First-principles data

Compound  Symmetry  System  Method  Remark  Result
CdAlLi₆Ca₈  Cmmm  -  SevenNet-l3i5 (machine-learned potential)  -  volume 29.8 Å^3/atom
AlCo₅  P6̄2m  pressurized to 4 GPa  r2SCAN meta-GGA  -  density of states N(E) averaged over approximately EF ± 0.2 eV 0.665 states/eV per atom; degree of spin polarisation around EF -57.33 %; highest spin moment of any atom 1.770 μ_B
Ti₂Mg₂SrO₇  P1  -  AM05  doubtful: it includes the strain energy of another functional's geometry  energy relative to the ordered Imm2 structure 30.89 meV per atom
In₂Co₂Pd₃  C2/m  -  BEEF-vdW  -  formation energy from the elements -0.14 eV atom⁻¹
argyrodite Li₆PSe₅Cl  -  -  HSE06 hybrid DFT  -  formation energy from the elements -1.05 eV atom⁻¹
Ba4Co4SiGe3  I4mm  +1% biaxial strain in the (001) plane, other dimensions held  DFT (PBEsol)  -  density of states N(E) averaged over approximately EF ± 0.4 eV 0.815 states/eV per atom; strain energy 1.587 meV per atom; mean in-plane stress σ∥ (positive = tensile) 1.026 GPa
Pt₈VTa  Cmmm  -  rMS-RPBEl  doubtful: it includes the strain energy of another functional's geometry  formation energy from the elements -0.37 eV atom⁻¹
KSbTe2  R3m  -  DFT (PBEsol)  -  formation energy from the elements -0.50 eV atom⁻¹
GaCoF6  R-3  -  BEEF-vdW  doubtful: the average over energy may be far from the value at the Fermi level itself, and can even change the other way  density of states N(E) averaged over approximately EF ± 0.2 eV 0.656 states/eV per atom
As₄GeS₈  F4̄3m  pressurized to 4.5 GPa  vdW-DF3-opt2  -  volume 20.7 Å^3/atom
Sc₄CSeS₂  Fmmm  -  DFT-LDA  -  density of states N(E) averaged over approximately EF ± 0.4 eV 0.378 states/eV per atom
NiRu₂Mo  P4/mmm  -  DFT-LDA  -  minimum optical phonon frequency ω_min at the Γ point (imaginary modes negative) 133.5 cm^-1